Simulation summary

compound, space group, functional, theoretical lowest direct bandgap [eV], D_calc [g/cm^3], formation energy ΔE_cp relative to the most competing phases [meV/atom]
Ag2GaAlTe4, I-4, HSE06, 1.61, 5.54, 1